{"compound": "β-Si3N4(0001) surface bearing 6.0 OH and 6.0 NH per nm², with 5.3 HF per nm² adsorbed", "system": "1.50 nm² slab cell", "method": "r2SCAN+rVV10", "remark": "a rebuilt layer, which a real surface needn't reach; the starting surface has a lower form", "mean atoms-in-molecules (AIM) charge by Bader partitioning for added H with N coordination number 1 [e]": 0.41, "mean H-N bond length for added hydrogen bonded to 1 N [Å]": 1.013}